Simulation summary

freestanding (101)-oriented Hf₀.₅Zr₀.₅O₂ thin film 8 cation layers thick, cut from the ferroelectric orthorhombic Pca2_1 phase, polar axis ∥ c, Hf–Zr alternating planes, -3% biaxial strain, 1(OH⁻ on +P face + H⁺ on −P face) per 35 Å²
functional: one-shot HSE06 on r2SCAN+rVV10 orbitals and geometries
remark: not checked against measurements; the bare film is only metastable; sensitive to the arrangement of H
ΔIP vs. bare film (bulk VBM reference, mean of both surfaces): -0.41 eV

freestanding (-201)-oriented film of θ-phase Al₂O₃ (C2/m, 6 cation layers thick), indices based on a 11.8 × 2.9 × 5.6 Å unit cell, 2×1 supercell, coverage of 4 H₂O per 41 Å² on each side
functional: one-shot HSE06 on r2SCAN+rVV10 orbitals and geometries
remark: not checked against measurements; some molecules are loosely bound and turn easily; sensitive to the arrangement of H
ΔIP vs. bare film (bulk VBM reference, mean of both surfaces): -1.30 eV